Within r2SCAN, Ti$_{4}$Sn$_{2}$N (I4/mmm) is found to have a states at the Fermi level per eV per atom of its element (Ti 3d) of 1.12, a states at the Fermi level per eV per atom of its element (Sn 5s) of 0.015, a states at the Fermi level per eV per atom of its element (Sn 5p) of 0.18 and a states at the Fermi level per eV per atom of its element (N 2p) of 0.094.
La$_{8}$FeCo$_{2}$ (C2/m) was studied in r2SCAN, where its electrons per atom (filled shells, Co 3d) equals 7.9 and its band centre from the Fermi level (filled shells, Co 3d) equals -1.67 eV.
ScTaCo2Bi2 (Pmn21) was studied in r2SCAN shifted to the HSE06 gap, where its calculated onset above band gap equals 0.54 eV, its onset of direct absorption at 10 per μm equals 1.81 eV, its direct absorption at 589 nm equals 29 per μm and its efficiency of an ideal solar cell 0.5 μm thick by direct absorption equals 19.2 %.
Mg$_{5}$Zn$_{6}$Al (Immm) was studied in r2SCAN, where its absorption of a small sphere in water (400 to 700 nm) equals 6.1 μm²/μm³ and its absorption of a small sphere in water (700 to 1350 nm) equals 1.1 μm²/μm³.
YPdAg (I4mm) was studied in r2SCAN, where its interband ε2 (3 eV) equals 9.1 and its interband ε2 (5 eV) equals 11.
K$_{2}$Hg$_{2}$Br$_{5}$ (C2/m) was studied in r2SCAN+rVV10, where its volume equals 33 Å³/atom.
Within r2SCAN, Li3Ce3InS8 (R-3m) is found to have a formation energy of -1.8 eV/atom.
CaAsO$_{3}$ (Cmcm) was studied in r2SCAN, where its mean Bader basin volume (Ca) equals 11.8 Å³, its mean Bader basin volume (As) equals 10.9 Å³ and its mean Bader basin volume (O) equals 14.5 Å³.
Mg$_{2}$Ag$_{5}$Au (Pbam) was studied in r2SCAN, where its resistivity times mean free path along worst axis equals 10.8 ×10⁻¹⁶ Ω m².
SrAgCu$_{2}$F$_{8}$ (I-4) was studied in HSE06, where its calculated band gap equals 0.2 eV.
Within r2SCAN, LaSc$_{2}$O$_{4}$ (Fd-3m) is found to have a wavelength (dip in reflectance) of 650 nm and a reflectance (dip in reflectance) of 2 %.
Within r2SCAN, ZrCu$_{3}$Zn$_{9}$ (C2/m) is found to have a calculated band gap of 0.0 eV.
CaY (P3m1) was studied in r2SCAN, where its mean Bader basin volume (Ca) equals 29.7 Å³ and its mean Bader basin volume (Y) equals 45.8 Å³.
MgV$_{2}$O$_{6}$ (C2/c) was studied in r2SCAN, where its bulk modulus equals 60 GPa.
Within r2SCAN+U+rVV10, ZnMnCl$_{6}$ (P-31m) is found to have a quadrupole coupling size (Mn) of 3.41 MHz, a highest NQR line (Mn) of 1.02 MHz, a field gradient Vzz (Cl) of 17.8 ×10²¹ V/m², a field gradient's asymmetry (Cl) of 0.76, a quadrupole coupling size (Cl) of 35.1 MHz and a highest NQR line (Cl) of 19.2 MHz.
Sr$_{4}$AgIn (P2$_{1}$/m) was studied in r2SCAN, where its field gradient Vzz (Ag) equals 4.32 ×10²¹ V/m², its field gradient's asymmetry (Ag) equals 0.70, its field gradient Vzz (In) equals -4.55 ×10²¹ V/m², its field gradient's asymmetry (In) equals 0.10, its quadrupole coupling size (In) equals 84.9 MHz and its highest NQR line (In) equals 14.1 MHz.
Within r2SCAN+rVV10, Bi (C2/m) is found to have an elastic constant (C11) of 69.1 GPa, an elastic constant (C12) of 27.7 GPa, an elastic constant (C13) of 23.5 GPa, an elastic constant (C22) of 84.8 GPa, an elastic constant (C23) of 28.5 GPa and an elastic constant (C33) of 84.1 GPa.
Within r2SCAN, AuTi$_{3}$S$_{6}$ (R-3) is found to have a unscreened plasma energy of free electrons of 2.15 eV, a least unscreened plasma energy over polarisations of 1.37 eV, a lowest plasmon of 20.02 eV, a sunlight absorbed by an opaque piece of 62 %, a daylight through a 10 nm film of 41 % and a width of hyperbolic range of 0.00 eV.
La$_{2}$Ir$_{4}$PdGe$_{3}$ (P-4m2) was studied in r2SCAN, where its states at the Fermi level per eV per atom of its element (La 5d) equals 0.38, its states at the Fermi level per eV per atom of its element (La 4f) equals 0.073, its states at the Fermi level per eV per atom of its element (Ir 5d) equals 0.39, its states at the Fermi level per eV per atom of its element (Pd 4d) equals 0.43, its states at the Fermi level per eV per atom of its element (Ge 4s) equals 0.048 and its states at the Fermi level per eV per atom of its element (Ge 4p) equals 0.27.
RbTlPdCl$_{4}$ (Pmmm) was studied in r2SCAN+rVV10, where its electron density of states mass equals 1.5 m_e, its effective density of conduction states at 300 K equals 4.8e+19 per cm³, its distance to the next conduction band equals 3.21 eV, its hole mass equals 2.0 m_e, its hole density of states mass equals 1.8 m_e and its effective density of valence states at 300 K equals 6.3e+19 per cm³.
C$_{2}$H$_{6}$ONCl (P2$_{1}$/m) was studied in r2SCAN+rVV10, where its bulk modulus equals 18 GPa.
Within r2SCAN shifted to the HSE06 gap with spin–orbit coupling, KUO$_{3}$I (P2$_{1}$/m) is found to have a refractive index at 589 nm (at 18° from a) of 1.95, a refractive index at 589 nm (at 28° from c) of 2.60 and a refractive index at 589 nm (along b) of 2.67.
Within r2SCAN+rVV10, Fr$_{5}$AgO$_{2}$Se (P4/mmm) is found to have a volume of 39 Å³/atom.
Within r2SCAN, Sc$_{2}$V$_{4}$Zn$_{3}$N$_{3}$ (C2/c) is found to have a volume of 12 Å³/atom.
TiVO4 (C2) was studied in HSE06, where its sizes of the largest moments within atomic spheres (V) equals 0.79 μB.
Within r2SCAN, SrCa$_{3}$Pd (Amm2) is found to have a mean Bader charge (Sr) of 0.95 e, a mean Bader charge (Ca) of 0.60 e and a mean Bader charge (Pd) of -2.70 e.
Ti$_{8}$FeAg$_{3}$ (P4/mmm) was studied in r2SCAN, where its electrons per atom (filled shells, Ti 3d) equals 2.9, its band centre from the Fermi level (filled shells, Ti 3d) equals -1.36 eV, its electrons per atom (filled shells, Fe 3d) equals 7.0, its band centre from the Fermi level (filled shells, Fe 3d) equals -1.82 eV, its electrons per atom (filled shells, Ag 4d) equals 9.7 and its band centre from the Fermi level (filled shells, Ag 4d) equals -5.41 eV.
Ni$_{2}$GeSi (Pmc2$_{1}$) was studied in r2SCAN, where its elastic constant (C44) equals 128 GPa, its elastic constant (C55) equals 128 GPa and its elastic constant (C66) equals 95.6 GPa.
ScTc$_{2}$Be$_{9}$ (P6$_{3}$/mmc) was studied in r2SCAN, where its reflectance (450 nm) equals 54 %, its reflectance (550 nm) equals 56 %, its reflectance (633 nm) equals 57 % and its reflectance (650 nm) equals 57 %.
Li$_{3}$CuHf$_{2}$Se$_{6}$ (C2/m) was studied in HSE06, where its calculated least direct gap equals 1.33 eV, its calculated band gap with spin-orbit coupling equals 1.33 eV and its calculated least direct gap with spin-orbit coupling equals 1.33 eV.
C12H14MgN4O10 (P-1) was studied in r2SCAN+rVV10, where its hole mass (at 18° from b) equals 8.3 m_e, its hole mass (at 17° from a) equals 15 m_e and its hole mass (at 11° from the normal to the ab plane) equals 40 m_e.
SrYbI$_{4}$ (P2/m) was studied in r2SCAN+rVV10 shifted to the HSE06 gap, where its refractive index at long wavelengths equals 1.86, its electronic permittivity equals 3.45, its refractive index at 589 nm equals 1.91, its birefringence at long wavelengths equals 0.043, its birefringence at 589 nm equals 0.060 and its Abbe number equals 20.